PET-OMat-S (machine-learned potential) gives Y4Fe4BC3 (space group I4mm) a ΔE_f of -0.30 eV per atom.